reaction SiH2* → SiH* + H* on Si-terminated ZrSi2(021) (axes c < a < b) by harmonic transition-state theory on RPBE//rev-vdW-DF2 → log10 of the forward rate constant in s⁻¹ at 200 °C 11.0, log10 of the forward rate constant in s⁻¹ at 300 °C 11.4, log10 of the forward rate constant in s⁻¹ at 400 °C 11.7, log10 k$_{b}$ (s⁻¹ per site, unit coverages) at 300 °C 6.7
GaN:Mg,O (rock salt, Mg cation fraction 4.17%, O anion fraction 4.17%), fully relaxed Ga$_{46}$Mg$_{2}$N$_{46}$O$_{2}$ supercell, one special quasi-random structure by LDA (remark: not checked against measurements) → a-axis lattice constant 4.186 angstrom
RuAl (space group Pm-3m, #221), interstitial oxygen, energetically preferred site, O with 2 Al and 4 Ru neighbors, H$_{2}$O as the O source, H$_{2}$ released by r2SCAN+rVV10 on rescaled r2SCAN geometries (remark: not checked against measurements) → solution energy without ZPE correction 1.40 eV, ZPE-corrected solution energy (ZPE from r2SCAN) 1.19 eV
Ir (space group Fm-3m, #225), interstitial oxygen, O$_{2}$ partial pressure of 1 bar, provided no compound precipitates by r2SCAN (remark: this method missed its lab check on heats of solution) → log10 of the oxygen solubility (atoms per host atom) at 100 °C -35.5, log10 of the oxygen solubility (atoms per host atom) at 400 °C -21.8, log10 of the oxygen solubility (atoms per host atom) at 800 °C -15.4
gaseous Si(iPr)3, name: triisopropylsilicon by ωB97M-V//ωB97X-D3(BJ) (remark: not checked against measurements) → IP_vert 6.74 eV, adiabatic IP 5.72 eV, vertical electron affinity 0.53 eV, vertical detachment energy of the anion 1.61 eV
fcc-Rh(111)/Si/fcc-Rh(111) with an interfacial Si areal density of 3.6 nm⁻², stack order bottom → top, close-packed atomic rows parallel, both electrodes aligned by RPBE (remark: the same calculation in r2SCAN missed its lab check; an idealized interface; a lower structure may exist) → separation energy per unit area at the weakest plane 3.36 J/m^2
monoclinic P21/c ZrO$_{2}$ with 6.25% cation-site In doping and 1.56% of O sites vacant for charge compensation, polar-phase (111) in-plane lattice, ε$_{∥}$ = +2%, this phase in its lowest-energy epitaxial orientation, single quasirandom Zr$_{30}$In$_{2}$O$_{63}$ supercell by r2SCAN+rVV10 → effective number of nearest neighbors of In 6.0, average bond length of In 2.172 angstrom, effective number of nearest neighbors of Zr 6.6, average bond length of Zr 2.138 angstrom, effective number of nearest neighbors of O 3.4, average bond length of O 2.136 angstrom
amorphous InGaZnO4 of low density (5.53 g/cm³), Zn atom (bonded to 4 O; 3.32 Å from the defect) at an O vacancy (charge 0; the missing O was bonded to 1 In and 2 Ga; nearest metals Ga at 1.5 Å, In at 1.7 Å, Ga at 2.5 Å, Zn at 3.3 Å and In at 3.4 Å) by LAK on r2SCAN geometries (remark: such values missed their lab check; a learned potential made the glass) → electric quadrupole interaction constant C_Q(⁶⁷Zn) 21.1 MHz
the reaction SiHCl* → SiH* + Cl* on Ru/Si-terminated CsCl-type RuSi(110) by rev-vdW-DF2 (remark: not checked against measurements) → ΔE$_{r}$ (each adsorbed species calculated separately) 0.54 eV
the gas-phase ligand exchange Ir(EtCp)(cod) + Al(CH3)3 → Ir(CH3)(cod) + Al(EtCp)(CH3)2, cod: 1,5-cyclooctadiene by ωB97X-D3(BJ) → distance between the newly bonded Al and C atoms in the second product 2.25 angstrom, BO_Mayer(Al–C) of the new bond in product 2 1.87, Hirshfeld charge at the Al center of the second product 0.48 e
bare Pt(111), reaction Hf(OtBu)4 → C16H35HfO4* + H* (by C-H scission; Hf(OtBu)4 = tetrakis(tert-butoxo)hafnium), 1.67 nm² cell, gas at 10 Pa by transition-state theory on r2SCAN+rVV10 (remark: this method missed its lab check on sticking probabilities; assumes that the H is carried off; its electronic state is in doubt) → common logarithm of the net per-site reaction rate in s⁻¹ at 150 °C, competition from other reactions ignored 4.1, common logarithm of the net per-site reaction rate in s⁻¹ at 250 °C, competition from other reactions ignored 4.0, common logarithm of the net per-site reaction rate in s⁻¹ at 350 °C, competition from other reactions ignored 4.0, common logarithm of the net per-site reaction rate in s⁻¹ at 450 °C, competition from other reactions ignored 4.0
bixbyite In$_{2}$O$_{3}$ (space group Ia-3, #206), oxygen self-interstitial paired with a silicon substitutional on indium, charge 0, spin 1/2, on the In site with 6 O at a mean 2.19 Å, about C1 symmetry, nucleus: Si with 4 O at 1.62 to 1.68 Å, part of the defect, 3.49 Å from the atom with the most spin by DD-PBE0 on HSE06 geometries (remark: this charge is never the stable one; the isotropic part lacks core polarization) → Fermi-contact hyperfine coupling a for silicon-29 -8.47 MHz, silicon-29 dipolar hyperfine coupling constant (A∥ − A$_{iso}$)/2 -3.65 MHz
In-doped wurtzite AlN with In on 16.7% of cation sites, film orientation (0001), -1% biaxial strain, single quasi-random Al$_{40}$In$_{8}$N$_{48}$ supercell, lowest unconstrained path located for switching 48 formula units by HSE06 on r2SCAN+rVV10 geometries (remark: not checked against measurements) → polarization switching barrier 97.3 meV per formula unit
reaction (Cp)* → CHCHCHCHCH* on Si-terminated NbSi2(10-12) by rev-vdW-DF2 → breaking C–C bond length in the transition state 2.03 angstrom, ν$_{imag}$ of the transition state (magnitude, slab frozen) 412 cm^-1, net atomic Bader charges summed over the adsorbate in the transition state -1.48 e, zero-point energy correction to the forward activation energy -0.09 eV
bare monoclinic HfO2(-111), Si atom (in H6NSi2; bonded to 3 H and N; one of 2 alike) of reacted trisilylamine (split into SiH3 (on O) and H6NSi2 (on Hf)), coverage 0.76 per nm² by r2SCAN ΔSCF on r2SCAN+rVV10 geometries (remark: not checked against measurements; other products may be lower) → chemical shift of the silicon 2p3/2 binding energy relative to silicon bound to 3 H and N in SiH$_{3}$(NSi$_{2}$H$_{6}$) vapour -1.16 eV, initial-state part of the Si 2p3/2 shift (relative to Si bonded to 3 H and N in gaseous SiH3(NSi2H6)) 0.19 eV, final-state (screening) part of the Si 2p3/2 shift (relative to Si bonded to 3 H and N in gaseous SiH3(NSi2H6)) -1.35 eV
Langmuir–Hinshelwood reaction IrCl3* + SiCl3* → IrCl2* + SiCl4* on the Si termination of IrSi(011) (axis convention b < a < c) by r2SCAN+rVV10//rev-vdW-DF2 (remark: this method puts whole depositions too far uphill; a bond is so stretched that an adsorbate may be little more than its pieces) → ΔE$_{r}$ (each adsorbed species calculated separately) 0.86 eV